Compound & Case & Functional & Remark & Result \\
\hline
gas-phase dissociative electron attachment e⁻ + Rh(C5Me5)(CO)2 → Rh(CO)2⁻ + C5Me5 & - & r²SCAN-D4//ωB97X-D3(BJ) & not checked against measurements & thermochemical reaction threshold ΔE(0 K) 1.40 eV \\
Cl at the asymmetric 52.2° grain boundary (3 -4 0)/(2 -11 10) (Σ75) in CsCl-type RuAl & lowest arrangement found, 3.0 solute atoms per nm² & RPBE & not checked against measurements; the solute changed the boundary's structure; a lower structure may exist & average segregation energy per impurity atom with respect to its preferred site in bulk RuAl (negative = favourable) -4.52 eV \\
clean Ge(001)-(2×1) with a top layer of Si & reaction PH3(g) → PH2* + H* (dissociative adsorption) at the two atoms of one dimer (bare Si and bare Si), in-plane supercell area 2.56 nm² & RPBE//r²SCAN+rVV10 & not checked against measurements & E_ads of the unreacted molecule (negative = bound) -0.67 eV; overall reaction energy, from the separated reactants to the product -1.72 eV \\
one Ti atom on free-standing pristine graphene, at 2% biaxial tension & - & RPBE on r²SCAN+rVV10 geometries & not checked against measurements; assumes that the spin changes freely & cross-layer diffusion barrier starting at the landing site 6.11 eV \\
Nb(110) with 3.3 F/nm² on the terrace & etch step *NbOF2 + *F → NbOF3(g) (the Nb is an adatom, and takes F from the terrace), 1.23 nm² slab cell & r²SCAN+rVV10 & not checked against measurements & desorption energy of the gaseous product relative to its most stable adsorbed state found 3.69 eV \\
Al(CH3CH(CH2)CH3)2(CH3) adsorbed on Al-terminated Al3Ta(110) & - & r²SCAN+rVV10//rev-vdW-DF2 & the same calculation in rev-vdW-DF2 missed its lab check; a bond is so stretched that an adsorbate may be little more than its pieces & E_ads (negative if bound) -1.67 eV; formation energy relative to Al(s), CH4(g) and H2(g) 4.92 eV \\
atomic H adsorbed on Mo(110) precovered with 4.6 H per nm² & 1.75 nm² cell & RPBE//rev-vdW-DF2 & the same calculation in rev-vdW-DF2 missed its lab check on clean surfaces & E_form (ref. H2(g)) -0.61 eV \\
wz-Al0.75Sc0.25N with a cation-site Lu concentration of 12.5% & no applied stress, one SQS realization with cell contents Al30Sc12Lu6N48 & DFT (LDA) & - & κ⊥ (static, perpendicular to c, fixed strain) 9.96; low-frequency dielectric constant for E ∥ c, clamped cell 14.65 \\